Simulation summary

## tungsten vanadium molybdenum oxide (WV<sub>2</sub>MoO<sub>10</sub>), free-standing 2D crystal, +0.5% biaxial strain in its plane
rev-vdW-DF2 results
net magnetic moment: 0.14 μB/atom